First-principles data

When FeNi2Zn (space group P4/mmm, No. 123) is calculated with DFT (r2SCAN), the calculated density is 8.68 g cm⁻³, the energy relative to competing phases is 27 meV atom⁻¹, the cohesive energy Ec is 4.00 eV/atom and the density of states at the Fermi level is 0.50 per eV per atom.